First-principles data

We ran r2SCAN meta-GGA on Ag at an interstitial site (Ag_i) in monoclinic hafnia [P2_1/c] (net magnetization 1 μB (q = +2), 0 μB (q = +1)) (remark: this method missed its lab check) and found that its transition level above valence band (+2/+1) is 0.92 eV and its transition level below conduction band (+2/+1) is 3.67 eV.
We ran DD-r2SCAN on an oxygen divacancy (Vac_O–Vac_O) in bixbyite scandia (lowest-energy configuration for each charge state) (remark: not checked against measurements) and found that its transition level above valence band (0/-1) is 5.83 eV, its pressure coefficient of the transition level's height above the valence band (0/-1) is 9 meV/GPa and its pressure coefficient of the transition level's depth below the conduction band (0/-1) is -1 meV/GPa.
When Zn replacing Si (Zn_Si) in beta-silicon nitride [P6_3/m] (lowest-energy configuration for each charge state) is calculated with HSE06 hybrid DFT (remark: not checked against measurements), the transition level above valence band (-1/-2) is 1.49 eV, the pressure coefficient of the transition level's height above the valence band (-1/-2) is 2 meV/GPa and the pressure coefficient of the transition level's depth below the conduction band (-1/-2) is 12 meV/GPa.
We ran rev-vdW-DF2 on Si_S in free-standing monolayer 1T-HfS2 (remark: a shallow level, mostly set by the cell's size; depends on the cell's size; one charge is never the lowest in HSE06 (negative U); such values missed their lab check) and found that its transition level above valence band (+2/+1) is 0.66 eV, its transition level below conduction band (+2/+1) is 0.57 eV and its transition level relative to the vacuum level (+2/+1) is -5.86 eV.
We ran r2SCAN meta-GGA on an Al–C defect pair (Al_Si–C_i) in silicon (Si) (lowest-energy configuration for each charge state) and found that its transition level above valence band (0/-1) is 0.56 eV, its pressure coefficient of the transition level's height above the valence band (0/-1) is 2 meV/GPa and its pressure coefficient of the transition level's depth below the conduction band (0/-1) is -19 meV/GPa.
When F on O's site next to interstitial H in rhombohedral LaAlO3 [R-3c] (in its lowest form at each charge) is calculated with r2SCAN meta-GGA (remark: the pair may not be bound; not checked against measurements), the transition level above valence band (+2/0) is 3.04 eV.
We ran G₀W₀@r2SCAN + r2SCAN relaxation energies on F at an interstitial site (F_i) in orthorhombic silicon carbodiimide nitride (Si2CN4) [Aea2] (remark: a lower state may be missing; the guest may have taken a host atom's site; the host's gap may be too narrow; not converged with the cell's size; not checked against measurements) and found that its transition level above valence band (0/-1) is 1.60 eV.
We ran DD-RSH-CAM on As replacing O (As_O) in B-tantala [C2/c] (site 8f (2 × Ta, mean bond length 1.92 Å)) (remark: this method missed its lab check) and found that its transition level above valence band (+3/-1) is 4.47 eV and its transition level below conduction band (+3/-1) is 1.19 eV.
When Mo replacing B (Mo_B) in hexagonal boron nitride is calculated with HSE06 hybrid DFT (remark: less sure for a partly filled d or f shell; the host's gap may be too narrow), the transition level above valence band (+2/+1) is 0.41 eV, the transition level below conduction band (+2/+1) is 5.10 eV, the transition level above valence band (+1/0) is 2.92 eV, the transition level below conduction band (+1/0) is 2.60 eV, the transition level above valence band (0/-1) is 3.85 eV and the transition level below conduction band (0/-1) is 1.66 eV.
We ran r2SCAN with HSE06 band edges on Ti replacing B (Ti_B) in monoclinic Al7BN8 [Cm] (ordered alloy) (remark: less sure for a partly filled d or f shell; the host's gap may be too narrow; this method missed its lab check) and found that its transition level above valence band (+1/0) is 3.44 eV, its transition level below conduction band (+1/0) is 1.65 eV, its transition level above valence band (0/-1) is 4.43 eV and its transition level below conduction band (0/-1) is 0.66 eV.
When Ga on P's site in zinc-blende InP [F-43m] (net spin 2 μB at charge +2 and 3 μB at charge +1) is calculated with HISS (remark: one charge is never the lowest (negative U); the same atoms are lower as another defect; the spin is unsure; this method missed its lab check), the transition level above valence band (+2/+1) is 0.16 eV and the transition level below conduction band (+2/+1) is 1.56 eV.
We ran HSE06 hybrid DFT on interstitial S inside the layer in free-standing monolayer MoSSe (Janus 2H) (remark: the same atoms are lower as another defect; such values missed their lab check) and found that its transition level above valence band (+2/+1) is -0.11 eV, its transition level below conduction band (+2/+1) is 2.21 eV, its transition level relative to the vacuum level (+2/+1) is -6.17 eV, its transition level above valence band (+1/0) is 0.57 eV, its transition level below conduction band (+1/0) is 1.54 eV and its transition level relative to the vacuum level (+1/0) is -5.50 eV.